Calculated properties

Crystal & Method & Remark & E_form [eV per atom] \\
\hline
B2 RhMg & DFT (PBE) & doubtful: it includes the strain energy of another functional's geometry & -0.33 \\